DFT results

| formula | system | functional | remark | Bader charge on the reacting Si atom in the transition state [e] |
|---|---|---|---|---|
| α-cristobalite SiO2(101) with a single-silanol surface concentration of 4.9 × 10¹⁴ cm⁻² | reaction O-SiH3* + iPrOH → O-SiH2(OiPr)* + H2 (co-reactant's ligand exchange; following O-H* + SiH3(NiPr2) → O-SiH3* + HNiPr2; the grafted Si is bonded to one O of the surface), 1.63 nm² supercell | r2SCAN+rVV10 | charges from the smooth valence density | 2.91 |